DFT (PBEsol) gives a Sn3Pd2Sr3(010) slab [C2/m] (thickness t = 4.7 Å) a mean distance to the nearest neighbour of 2.851 Å, a distance between the film's outermost nuclei of 3.268 Å and a shortest distance between two atoms of 2.635 Å.
r2SCAN+D3(BJ) gives a neutral Cl vacancy in ZrSHCl [R3m] (28-atom cell) a net spin moment of the cell of 0.999 μB and a largest spin moment on one atom of 0.138 μB.
hybrid DFT (HSE06) gives Zn2BaO3 [Immm] a lattice constant a of 3.519 Å, a lattice constant b of 4.328 Å, a lattice constant c of 10.54 Å, a density of 6.543 g/cm³, a mean distance to the nearest neighbour of 2.141 Å and a mean distance from Ba to its 8 nearest neighbours of 2.817 Å.
DFT (PBEsol) predicts that a tantalum-for-calcium substitution (Ta(Ca)) in CuCaO2 [P4/mmm] (on 1 of 8 sublattice sites) has a substitution energy of -0.2 eV.
HISS predicts that a Zn2SnSb2(100) slab [I4cm] (thickness t = 16.6 Å) has a density of states within about 0.2 eV of the Fermi level of 0.173 states/eV per atom.
DFT (r2SCAN) predicts that SnSrO3 [Imma] has a lattice constant a of 5.717 Å, a lattice constant b of 8.050 Å and a lattice constant c of 5.763 Å.
hybrid DFT (HSE06) gives a neutral vacant vanadium site (Va(V)) (site 3 of 3) in a sheet of V3WSe8 (periodic cell with 36 atoms) a work function of 5.2 eV.
DFT (LDA) predicts that an In2Rh(110) slab [Fm-3m] (thickness t = 11.1 Å) has a work function of 4.6 eV.